According to DFT (r2SCAN), Sc4Ni2RhGa (No. 166) has a net spin moment of 0.00 μ_B/atom.
According to DFT (r2SCAN), Sc6TcTl2 (No. 189) has a net spin moment of 0.18 μ_B/atom.
According to DFT (r2SCAN), Ti3V (Cmcm) has a net spin moment of 0.00 μ_B/atom.
According to DFT (r2SCAN), Ti4Zn3In (No. 123) has a net spin moment of 0.00 μ_B/atom.
At the r2SCAN+rVV10 level, Pu2HBr3 (C2/m) shows a net spin moment of 0.00 μ_B/atom.
According to r2SCAN+rVV10, K3Pu2ZrTe6 (No. 12) has a net spin moment of 0.00 μ_B/atom.
According to DFT (r2SCAN), YFeAl3 (No. 62) has a net spin moment of 0.00 μ_B/atom.
According to r2SCAN+rVV10, C18H16CoN6O2S2 (P-1) has a net spin moment of 0.07 μ_B/atom.
At the DFT (r2SCAN) level, Sc12FeIn3 (Cmmm) shows a net spin moment of 0.29 μ_B/atom.
According to r2SCAN+rVV10, Tl5Sb2Br12 (No. 12) has a net spin moment of 0.00 μ_B/atom.
At the r2SCAN+rVV10 level, K2NpO2Br4 (No. 12) shows a net spin moment of 0.00 μ_B/atom.
At the DFT (r2SCAN) level, TiFeAs (P-62m) shows a net spin moment of 0.00 μ_B/atom.